Task: estimate the PBEsol ΔSCF on r2SCAN+rVV10 geometries result for an O atom (in CO; bonded to C) of the adsorbed product of the step CoCp(CO)2 → Co(C5H5)(CO)* + CO* on pristine Cu(110) (0.93 nm⁻² coverage) (remark: its lab check passed, but had no case like this; the product may have lower forms).
Answer: O 1s core-level binding energy (CLBE, Fermi-level reference, aligned to one measured peak) 532.91 eV

Task: estimate the LAK ΔSCF on r2SCAN geometries result for an O atom (neighbours Zn at 1.98 Å (which has 4 O), Zn at 2.00 Å (4 O), Zn at 2.11 Å (2 O), In at 2.11 Å (5 O); H at 2.30 Å; 2.3 Å from the defect) at an O vacancy with one H 2.3 Å away (charge -1; as H on metal; the missing O was bonded to 1 In and 4 Zn; the metals nearest to the vacant site are Zn at 1.5 Å, Zn at 1.7 Å, Zn at 2.0 Å, Zn at 2.4 Å and In at 2.4 Å) in amorphous oxide of In and Zn in the atomic ratio 1:5 (remark: not checked against measurements; a learned potential made the glass; it may ionize in a larger cell; metals trap two of the electrons, and in HSE06 such forms are almost never as stable as charge +1; without the cell's charged background, about 0.2 eV higher per unit of positive charge).
Answer: XPS chemical shift ΔE_b of the O 1s level relative to its mean in the defect-free film 0.20 eV